First-principles data

Formula  Symmetry  System  Functional  Remark  Surface energy [J/m2]
(001) B20 PtAl surface  P2_13  t_film = 9.8 Å  r2SCAN  doubtful: it includes the strain energy of another functional's geometry  1.56